crystal; symmetry; theory; remark; formation energy per atom [eV atom⁻¹]
As4 Ga3 In1; Pm; r²SCAN+SOC; -; -0.41
SrBaNI; P-3m1; r²SCAN; -; -1.36
Ga6P5As; P-4m2; r²SCAN; -; -0.51
Al4 Au4 La1 Sc2 Y1; C2/m; r²SCAN; -; -0.84
Sb2 Se5 Sn1; P1; rVV10; -; -0.15
Ru2NiGa; P4/mmm; OFR2; -; -0.05
KCdI2Br; P4/mmm; r²SCAN; -; -1.27
O8 Pt1 S2; C2/m; optB88-vdW; doubtful: it includes the strain energy of another functional's geometry; -1.07